Simulation summary

At the r2SCAN level, Ir2BeSi in P4/mmm shows a calculated bandgap energy of 0.00 eV.
According to HSE06, Ni<sub>12</sub>In<sub>6</sub>TaTe<sub>12</sub> (nickel indium tantalum telluride) in P-1, no. 2 has a calculated bandgap energy of 0.00 eV.